Simulation summary

When silicon-site nickel (Ni_Si) in 3C-silicon carbide (No. 216) (defect density 1e20 cm-3, -1 charge state, 3 unpaired spins, electron-phonon scattering not included) is calculated with r2SCAN + T-matrix and Boltzmann transport (remark: this method missed its lab check on dopants that give free carriers; the defect's scattering is probably a little low; leaves out scattering by the defect's spin or reorientation; may not be converged in the phonon mesh), the κ_lat at 300 K with boundary scattering (L = 20 nm) is 29.8 W m⁻¹ K⁻¹, the κ_lat at 300 K with boundary scattering (L = 100 nm) is 65.5 W m⁻¹ K⁻¹ and the κ_lat at 300 K with boundary scattering (L = 1000 nm) is 117 W m⁻¹ K⁻¹.
We ran ωB97M-V//ωB97X-D3(BJ) on the gas-phase fragmentation of SbFBr⁺ to F⁺ and neutral SbBr (remark: not checked against measurements) and found that its dissociation energy (T = 0 K) is 13.39 eV.
We ran RPBE on r2SCAN geometries on substitutional Mg on the Al sublattice at an anti-phase boundary on (110) in IrAl (No. 221) (1/2[1-11] shift, after a sideways translation away from the ideal geometry) (remark: not checked against measurements; the reference site may not be converged) and found that its segregation energy at the site closest to the fault plane (negative = bound) is 0.596 eV and its segregation energy at the lowest-energy site near the fault (negative = bound) is 0.247 eV.
We ran r2SCAN on PBEsol geometries on N interstitial at the 1/2⟨111⟩ screw dislocation in W (tungsten) (No. 229) (slip vector 1/2⟨111⟩, line sense along ⟨111⟩, one defect per 8.2 Å of dislocation length) (remark: this method missed its lab check) and found that its binding energy to the dislocation (positive = attractive) is 1.74 eV.
When a surface O atom (bonded to H and Hf, and to Hf of the adsorbate; donating an H bond to I; 0.1 Å above the adsorbate-free surface's top heavy atom) beside reacted HfI4 (split into HfI3 (on Hf and O) and I (on Hf)) on hydroxylated monoclinic HfO2(-111), with 2.3 terminal OH and 2.3 bridging OH per nm² (coverage 0.76 per nm²) is calculated with r2SCAN on r2SCAN+rVV10 geometries (remark: other products may be lower), the ground-state Bader charge of O is -1.31 e and the Bader charge on core-ionised O, counting the hole's positive charge is -0.83 e.
We ran rev-vdW-DF2 on the reaction Rh(C2H4)2(acac)* → Rh(C2H4)2* + acac* on Rh(211) precovered with 11.2 B per nm² (1.78 nm² cell, acac: acetylacetonate) (remark: this method missed its lab check on clean surfaces' barriers; DFT didn't follow the whole path) and found that its transition-state energy relative to the gas-phase reactant is -2.14 eV.
We ran RPBE//r2SCAN+rVV10 on the reaction SiH3(g) + H* → SiH4(g) (abstraction by a radical) at a surface Si atom on H-covered Si(110) (1.25 nm² cell) (remark: not checked against measurements) and found that its reaction energy from separated reactants to separated products is -0.55 eV, its E(adsorbed products) − E(separated reactants), before desorption is -0.45 eV and its energy of desorption of the gaseous product is -0.10 eV.
We ran DFT-LDA on perovskite-phase BaZrO3 ((110) film, 0% epitaxial strain, C2/m structure, pseudocubic cell with a ≤ b) (remark: the same calculation in PBEsol on the r2SCAN+rVV10 structure missed its lab check; its symmetry isn't settled) and found that its a-axis high-frequency permittivity ε_∞ is 4.91, its high-frequency dielectric constant along b is 4.97 and its high-frequency relative permittivity parallel to the c axis is 4.91.
We ran r²SCAN on an O atom (bonded to 4 In; 3.05 Å from the defect) at interstitial H (charge -1; as a hydroxyl; nearest metals In at 2.6 Å, In at 2.6 Å, In at 2.8 Å, In at 2.9 Å and In at 3.0 Å) in amorphous form of In2O3 (remark: not checked against measurements; a learned potential made the glass; it may ionize in a larger cell; metals trap two of the electrons, and in HSE06 such forms are almost never as stable as charge +1; includes a lasting rearrangement of the glass; without the cell's charged background, about 0.2 eV higher per unit of positive charge; with the core hole its sign may differ) and found that its O 1s BE shift (initial state only) vs. mean O BE of the defect-free film is 0.20 eV and its O 1s binding energy shift in the initial-state approximation, relative to the same atom without the defect is 0.08 eV.
We ran LAK on r2SCAN geometries on an O atom (bonded to 2 Ga and 1 Zn; 3.01 Å from the defect) at an O vacancy (charge 0; the missing O was bonded to 1 Ga and 3 Zn; nearest metals Zn at 1.4 Å, Ga at 1.6 Å, Zn at 2.0 Å, Zn at 2.0 Å and Ga at 3.1 Å) in amorphous indium gallium zinc oxide with an atomic ratio of In:Ga:Zn = 1:3:2 (remark: such values missed their lab check; a learned potential made the glass) and found that its C_Q (e²qQ/h) of ¹⁷O is 5.10 MHz.
When a Ga atom (bonded to 5 O at 1.88 to 2.02 Å) in low-density amorphous InGaZnO4 (5.53 g/cm³) (quenched structure 8, no defects) is calculated with r²SCAN (remark: such values missed their lab check; a learned potential made the glass), the ⁷¹Ga C_Q is -13.4 MHz and the quadrupole asymmetry parameter η is 0.83.
When a single adatom of Co on Mo(110) with one quarter of its top-layer sites taken by In is calculated with r2SCAN+rVV10 (remark: this method missed its lab check on metal adatoms; the added element's arrangement is assumed), the atomic adsorption energy with respect to the isolated atom (negative means binding) is -4.051 eV.
We ran r2SCAN-D4/SMD//B3LYP-D4 with no outer waters and a literature proton hydration energy on the reaction [Si(C2H3O2)(OH)3] + H2O ⇌ [Si(C2H3O2)(OH)4]⁻ + H⁺ in aqueous solution (ligand, in any protonation state: acetate) (remark: the same calculation in ωB97M-V/SMD missed its lab check; the method's mean absolute error on like measurements is 4.0 log units) and found that its acid dissociation constant (pKa) at 25 °C is 8.6.
We ran LAK on r2SCAN geometries on an In atom (bonded to 6 O; 3.48 Å from the defect) at interstitial H (charge -1; as a hydroxyl; nearest metals In at 2.5 Å, In at 2.6 Å, In at 2.6 Å, In at 2.7 Å and In at 3.0 Å) in amorphous In-Zn oxide (In:Zn = 5:1) (remark: such values missed their lab check, which had only other elements; a learned potential made the glass; it may ionize in a larger cell; metals trap two of the electrons, and in HSE06 such forms are almost never as stable as charge +1; includes a lasting rearrangement of the glass) and found that its indium-115 quadrupolar coupling C_Q is 275 MHz.
We ran GGA-PBEsol on site-exchange disorder in Al3Ti (titanium trialuminide) (No. 139) (tetragonal D022, degree of long-range order 0.50 on a scale from 0 for random to 1 for ordered) (remark: a cell changed shape, which a film might not allow) and found that its d_min(Ti–Ti) is 2.74 Å, its shortest Ti–Al distance is 2.68 Å and its d_min(Al–Al) is 2.66 Å.
When tetrakis(dimethylamido)molybdenum adsorbed on a full inhibitor layer of acetylacetone (enol) (bound by Hacac + NH2* → C5H7O2* + NH3; 3.4 per nm²), less one molecule per cell, on a-Si3N4 surface bearing 4.3 NH2 groups and 4.3 NH groups per nm² (supercell area of 1.16 nm²) is calculated with HSE06-D3(BJ)//r2SCAN+rVV10 (remark: not checked against measurements; one patch of a glass that a learned potential made; the slab has a lower form), the non-dissociative adsorption energy (negative if bound) is -0.55 eV.
We ran HSE06 (partly with r2SCAN force constants) + T-matrix and Boltzmann transport on silicon at an interstitial site (Si_i) in diamond-cubic germanium (No. 227) (q = +2, n_def = 1 × 10²⁰ cm⁻³, no scattering by free carriers) (remark: the same calculation in r2SCAN missed its lab check on dopants that give free carriers; from a small supercell, whose images affect the defect strongly) and found that its κ_lat at 300 K with boundary scattering (L = 20 nm) is 6.60 W m⁻¹ K⁻¹, its κ_lat at 300 K with boundary scattering (L = 100 nm) is 12.7 W m⁻¹ K⁻¹ and its κ_lat at 300 K with boundary scattering (L = 1000 nm) is 23.5 W m⁻¹ K⁻¹.
When the gas-phase reaction PbCl3 → PbCl2 + Cl is calculated with PBE0-D3(BJ), the BDE at 298 K is 116.3 kJ/mol and the reaction entropy at 298 K and 1 bar is 119 J/(mol K).
When gaseous GeCl2(CO)⁺ (doublet, cation of: carbonyldichlorogermanium) is calculated with ωB97X-D3(BJ), the Hirshfeld charge q(Ge) is 0.58 e, the charge on each chlorine atom by Hirshfeld partitioning is 0.04 e, the carbonyl ligand Hirshfeld charge q(CO) is 0.33 e, the Hirshfeld spin population ρ_spin(Ge) is 0.58, the per-atom Cl Hirshfeld spin population is 0.17 and the sum of Hirshfeld spin populations on C and O of the carbonyl ligand is 0.07.
When bilayer PtSe2 (antiparallel, AbC AcB stacking) (anion sites in capitals, lowest plane first, at a biaxial strain of +2%) is calculated with r2SCAN+rVV10 (remark: not checked against measurements), the distance from the top atomic plane of the lower layer to the bottom atomic plane of the upper layer is 2.904 Å, the out-of-plane potential difference (top minus bottom, in vacuum) is 83.7 mV, the rigid-layer shear mode frequency is 17.2 cm-1, the interlayer breathing frequency ω_LB in the rigid-layer model is 26.4 cm-1, the average electrostatic potential at the top-layer atoms relative to the bottom-layer atoms is 73.5 mV and the 2D electron density lost by the bottom layer to the top layer is -3.09 ×10¹² cm⁻².
When an O vacancy near the interface of Hf0.5Zr0.5O2/SiO2 on Si(001) (0.1 Å into the amorphous SiO2 from interface 2, the first interface of SiO2 with Hf0.5Zr0.5O2, total charge +1, reaction: H in the O vacancy → the vacancy + H on a nearby anion) is calculated with r²SCAN (remark: one path at one site in one model; the products have a lower arrangement; only H's modes are counted; not checked against measurements), the zero-point energy correction to the forward activation energy, with hydrogen is -0.078 eV, the ZPE(TS) − ZPE(initial state), D isotope is -0.056 eV, the change in reverse barrier height due to zero-point energy, H case is -0.133 eV, the change in reverse barrier height due to zero-point energy, D case is -0.094 eV, the change in reaction energy due to zero-point energy, for hydrogen is 0.054 eV and the ZPE correction to ΔE_rxn with D in place of H is 0.038 eV.
When gallium-site chromium (Cr_Ga) in monoclinic gallium oxide (charge 0, spin 3/2, on the Ga site with 6 O at a mean 2.00 Å, about Cs symmetry, nucleus: Ga with 4 O at 1.83 to 1.87 Å, 3.35 Å from the atom with the most spin, mean of 2 alike) is calculated with PBEsol on HSE06 geometries (remark: the isotropic part lacks core polarization), the isotropic hf interaction constant a of ⁶⁹Ga is 17.9 MHz and the axial hyperfine coupling constant b of ⁶⁹Ga (with A∥ = a + 2b) is 0.86 MHz.
We ran RPBE//rev-vdW-DF2 on N2H4(ads) → NH2NH(ads) + H(ads) on TiN(100) with mixed N/Ti termination (remark: not checked against measurements) and found that its surface reaction energy ΔE, each adsorbate in its own cell is 0.30 eV.
When Co_3 supported on bare W2N(001) with the tetragonal β-Mo2N structure (lowest-energy motif found, surface reactions not excluded) is calculated with r2SCAN+rVV10 (remark: this method missed its lab check; it reacts with the surface, and a lower structure may well be missing; the slab's magnetism may be an artefact; its magnetic state differs between methods; the surface is metastable, as it has a lower form), the −E_form per atom of the adsorbed cluster, relative to isolated adatoms (positive = stable) is 0.09 eV and the energy released per atom on forming the adsorbed cluster from free gas-phase atoms (positive if exothermic) is 5.14 eV.
When Mg-doped GaN (P63mc, 1.39% of Ga sites substituted, 6.1×10²⁰ cm⁻³) (non-SOC calculation, ordered array of neutral impurities, host at its undoped r2SCAN lattice constants) is calculated with r²SCAN (remark: not checked against measurements), the distance of E_F below the VB edge (undoped host, equal number of holes, jellium countercharge) is 0.103 eV.
When tetrakis(dimethylamido)hafnium adsorbed on a full inhibitor layer of 3-hexyne (bound by hexyne → C6H9* + ½ H2; 2.7 per nm²) on clean Cu(111) (supercell area of 1.48 nm²) is calculated with r2SCAN+rVV10 (remark: not checked against measurements), the non-dissociative adsorption energy (negative if bound) is -0.69 eV.
We ran HSE06 on r2SCAN geometries on an O atom (bonded to 1 In and 2 Ga; 3.63 Å from the defect) at interstitial H (charge -1; as a hydroxyl; nearest metals Ga at 2.3 Å, Ga at 2.4 Å, In at 2.6 Å, Ga at 2.8 Å and Ga at 3.0 Å) in amorphous In-Ga oxide (In:Ga = 1:5) (remark: such values missed their lab check; a learned potential made the glass; metals trap two of the electrons, and in HSE06 such forms are almost never as stable as charge +1) and found that its C_Q (e²qQ/h) of ¹⁷O is 6.53 MHz.
When surface-bound O2 on (210)-oriented HfSi (silicon termination, axial lengths b < c < a) is calculated with optB88-vdW//rev-vdW-DF2 (remark: the same calculation in rev-vdW-DF2 missed its lab check; some starts fell apart, so it may be short-lived), the chemisorption or physisorption energy (negative if bound) is -2.97 eV and the formation energy ΔE_f with respect to gaseous H2O and H2 is 1.80 eV.
When a pair of neutral Li and Cu atoms in vacuum (lowest-energy electronic state found) is calculated with scalar-relativistic r2SCAN, the highest occupied orbital eigenvalue ε_H at 0.7 Å is -3.64 eV, the highest occupied orbital eigenvalue ε_H at 0.8 Å is -3.79 eV, the highest occupied orbital eigenvalue ε_H at 0.9 Å is -4.02 eV, the highest occupied orbital eigenvalue ε_H at 1 Å is -4.26 eV, the highest occupied orbital eigenvalue ε_H at 1.1 Å is -4.45 eV and the highest occupied orbital eigenvalue ε_H at 1.2 Å is -4.59 eV.
We ran rev-vdW-DF2 on Ru(CH3)F4 adsorbed on Al-terminated RuAl(100) and found that its net Bader charge of the adsorbate is -2.89 e, its change in work function due to adsorption of one adsorbate per 1.07 nm² is 1.33 eV and its highest adsorbate normal-mode frequency (harmonic approximation) is 3016 cm-1.
When CH3-covered Ni-terminated δ-Ni2Si(100), indexed with b < a < c (A = 1.05 nm²) is calculated with rev-vdW-DF2, the work function at a coverage of 6.7 per nm² is 4.36 eV, the adsorbate Bader charge, averaged over the adlayer, at 6.7 adsorbates/nm² is -0.45 e, the work function at a coverage of 7.6 per nm² is 4.36 eV, the adsorbate Bader charge, averaged over the adlayer, at 7.6 adsorbates/nm² is -0.44 e, the work function at a coverage of 8.6 per nm² is 4.47 eV and the adsorbate Bader charge, averaged over the adlayer, at 8.6 adsorbates/nm² is -0.40 e.
We ran PBE0-D3(BJ)//ωB97X-D3(BJ) on vapor-phase GeF2(NH2) splitting into neutral GeF2 and NH2 fragments (remark: not checked against measurements) and found that its dissociation energy at 0 K is 1.41 eV.